formula	symmetry	system	method	remark	result
rhombohedral ZnInGaO4	R3m, No. 160	substitutional Sr impurity at the In site, modeled as ordered, q = -1 defects at 1E20/cm³, no phonon scattering by electrons or holes	PBEsol (partly with r2SCAN force constants) + T-matrix and Boltzmann transport	the same calculation in r2SCAN missed its lab check on dopants that give free carriers; the defect's scattering is probably a little low; the real, disordered material conducts heat much less well	average rate of phonon scattering by defects at 0.5 THz 0.0091 ns⁻¹; average rate of phonon scattering by defects at 1 THz 0.12 ns⁻¹; average rate of phonon scattering by defects at 1.5 THz 0.62 ns⁻¹; average rate of phonon scattering by defects at 2 THz 31 ns⁻¹; average rate of phonon scattering by defects at 3 THz 20 ns⁻¹; average rate of phonon scattering by defects at 4 THz 14 ns⁻¹
monoclinic HfO2	P21/c	Co on Hf's site, charge -2, 3 unpaired electrons, no free-carrier scattering, 1e20 defects/cm³	PBEsol (partly with r2SCAN force constants) + T-matrix and Boltzmann transport	the same calculation in r2SCAN missed its lab check on dopants that give free carriers; the defect's scattering is probably a little low; leaves out scattering by the defect's spin or reorientation; the host's anharmonic force constants fit less well than usual	average rate of phonon scattering by defects at 1.5 THz 5.3 ns⁻¹; average rate of phonon scattering by defects at 2 THz 19 ns⁻¹; average rate of phonon scattering by defects at 3 THz 56 ns⁻¹; average rate of phonon scattering by defects at 4 THz 61 ns⁻¹; average rate of phonon scattering by defects at 6 THz 52 ns⁻¹; average rate of phonon scattering by defects at 8 THz 78 ns⁻¹
bixbyite In2O3	Ia-3, No. 206	substitutional Pt impurity at the In site, In site with S6 point symmetry, q = +2, N_unpaired = 1, no scattering by free carriers, 1×10²⁰ defects per cm³	HSE06 (partly with r2SCAN force constants) + T-matrix and Boltzmann transport	the same calculation in r2SCAN missed its lab check on dopants that give free carriers; the defect's scattering is probably a little low; leaves out scattering by the defect's spin or reorientation	average rate of phonon scattering by defects at 0.5 THz 0.032 ns⁻¹; average rate of phonon scattering by defects at 1 THz 0.46 ns⁻¹; average rate of phonon scattering by defects at 1.5 THz 2.3 ns⁻¹; average rate of phonon scattering by defects at 2 THz 8.4 ns⁻¹; average rate of phonon scattering by defects at 3 THz 38 ns⁻¹; average rate of phonon scattering by defects at 4 THz 61 ns⁻¹
β-Ga2O3	C2/m	Mn on Ga's site, octahedral Ga site, neutral, 4 unpaired electrons, 1e20 defects/cm³	r2SCAN + T-matrix and Boltzmann transport	this method missed its lab check; leaves out scattering by the defect's spin or reorientation; the longest shear waves are probably too slow	average rate of phonon scattering by defects at 1 THz 0.57 ns⁻¹